## bulk SnF4 in I4/mmm, etch reaction SnF4(s) + 4 HI(g) → SnI4(g) + 4 HF(g)
r2SCAN+rVV10 results
overall reaction energy per removed atom: -0.40 eV